Simulation summary

[PBEsol on HSE06 geometries] monoclinic HfO2, Ti–F complex (TiHf–FO), charge -1, spin 1, on the O site with 3 Hf at a mean 2.08 Å, about C1 symmetry, nucleus: F with 2 Hf at 2.10 to 2.22 Å and 1 Ti at 2.22 Å, part of the defect, 2.22 Å from the atom with the most spin (remark: in a test radical the isotropic part was over 25% off the all-electron value): ¹⁹F isotropic hfc constant = -3.17 MHz, ¹⁹F dipolar hyperfine coupling T (A∥ = A_iso + 2T) = 5.80 MHz